{"formula": "Co₅USi₃", "sg": "P4/mmm", "xc": "r2SCAN meta-GGA", "remark": "doubtful", "formation energy from the elements [eV atom⁻¹]": -0.45}
{"formula": "LaFBr₂", "sg": "R3m", "case": "lattice parameters set to LaFI₂ values", "xc": "r2SCAN+D3(BJ)", "hole effective mass (harmonic mean over directions) [m₀]": 2.243}